1. Pd<sub>7</sub>Ni in Fm-3m, cubic, cobalt substituting for nickel, 1 in 4: GGA-PBEsol length of lattice vector a 7.677 angstrom, average nearest-neighbor distance at the 12-coordinate dopant site 2.708 angstrom, ΔV/V (per-atom volumes) 0.054 %